DFT results

When MgZnCo4S8 (F-43m) is calculated with HSE06, the theoretical band gap is 1.8 eV.